Calculated properties

Pu3BrCl7 [P3m1] | r2SCAN+rVV10 | magnetic polarization J: 0.51 T | spin polarization at the Fermi level: 100 %
francium lithium plutonium iodide Fr2LiPuI6 [Fm-3m] | r2SCAN+U | magnetic polarization J: 0.13 T
intermetallic Co4NiPt4 [I4/mmm] | r2SCAN | magnetic polarization J: 1.02 T | spin polarization at the Fermi level: -50 %
lanthanum magnesium nitride La6Mg2N [Fm-3m] | r2SCAN | magnetic polarization J: 0.066 T | spin polarization at the Fermi level: -7 %